## CH₃NCH/Mo(111)
rev-vdW-DF2 results
minimum adsorbate–surface C–Mo distance: 2.13 Å
minimum adsorbate–surface N–Mo distance: 2.25 Å
largest C-H bond length inside the adsorbate: 1.14 Å
largest C-N bond length inside the adsorbate: 1.48 Å